First-principles data

## the reaction Ir(EtCp)(chd)* → Ir(cyclo[CH2CHCHCHCHCH])(EtCp)* + H* on Ir(111) precovered with 3.7 NH per nm², 1.61 nm² cell, chd: 1,3-cyclohexadiene
RPBE//rev-vdW-DF2 results
remark: the layer has a lower arrangement that the search missed; the search may have missed a lower arrangement of the layer; it binds differently on the clean surface
TS energy shift, covered minus clean surface, gas-referenced: 0.93 eV

## elementary step NH<sub>3</sub>* → NH<sub>2</sub>* + H* on Rh(211) precovered with 1.7 cyclopentadienyl groups per nm², 1.78 nm² cell
optB88-vdW//rev-vdW-DF2 results
remark: the same calculation in rev-vdW-DF2 missed its lab check on clean surfaces' barriers; the search may have missed a lower arrangement of the layer; the clean surface's cell may differ in width
TS energy shift, covered minus clean surface, gas-referenced: 0.16 eV

## the reaction MoCpN(CO)* → MoCpN* + CO* on Mo(110) precovered with 10.7 O per nm², 1.12 nm² cell
RPBE//rev-vdW-DF2 results
remark: the layer has a lower arrangement that the search missed; the barrier may be far too high, as the path may not begin at the reactant's lowest pose; the layer rearranges into a higher form than its reference, and a lower one may exist; the clean surface was searched harder than the layer; it binds differently on the clean surface
TS energy shift, covered minus clean surface, gas-referenced: 2.35 eV

## the reaction Ru(C2H5)Cp(CO)2* → RuCp(CO)2* + C2H5* on Ru(10-15) precovered with 1.8 (Cp) per nm², 1.69 nm² cell
rev-vdW-DF2 results
remark: this method missed its lab check on clean surfaces' barriers; the barrier may be far too high, as the path may not begin at the reactant's lowest pose; it binds differently on the clean surface
TS energy shift, covered minus clean surface, gas-referenced: 0.33 eV

## the reaction Ti(N(CH3)2)3(Cp)* → Ti(N(CH3)2)3* + (Cp)* on Si-terminated C54-TiSi2(111) precovered with 4.4 I per nm², 1.82 nm² cell
r2SCAN+rVV10//rev-vdW-DF2 results
remark: the same calculation in rev-vdW-DF2 missed its lab check on clean surfaces' barriers; the layer rearranges into a higher form than its reference, and a lower one may exist; only an estimate, as no saddle converged; it binds differently on the clean surface
TS energy shift, covered minus clean surface, gas-referenced: 1.14 eV

## SiH<sub>4</sub>* + Cl* → SiH<sub>3</sub>* + HCl* on Ni/Si-terminated NiSi(111) with 6.9 Cl·nm⁻² preadsorbed, 1.16 nm² cell
RPBE//rev-vdW-DF2 results
remark: the surface itself rearranges; DFT didn't follow the whole path; it binds differently on the clean surface
TS energy shift, covered minus clean surface, gas-referenced: 1.62 eV

## SiH<sub>3</sub>CH<sub>3</sub>(a) → SiH<sub>2</sub>CH<sub>3</sub>(a) + H(a) on Si-terminated t-MoSi<sub>2</sub>(112) predosed to a coverage of 12.1 O atoms/nm², 1.24 nm² cell
optB88-vdW//rev-vdW-DF2 results
remark: the same calculation in rev-vdW-DF2 missed its lab check on clean surfaces' barriers; the layer has a lower arrangement that the search missed; the surface itself rearranges; may include a further rebuilding of the surface; it binds differently on the clean surface
TS energy shift, covered minus clean surface, gas-referenced: 0.60 eV

## the reaction SiH3N(CH3)2* → SiH2N(CH3)2* + H* on Si-terminated TaSi2(10-12) precovered with 7.9 CH3O per nm², 1.53 nm² cell
optB88-vdW//rev-vdW-DF2 results
remark: the same calculation in rev-vdW-DF2 missed its lab check on clean surfaces' barriers; the layer has a lower arrangement that the search missed; the surface itself rearranges; counts from the reactant's rearranged layer; the top may be too high, as its layer is in a higher form than the reactant's; the search may have missed a lower arrangement of the layer; may include a further rebuilding of the surface; it binds differently on the clean surface
TS energy shift, covered minus clean surface, gas-referenced: 2.33 eV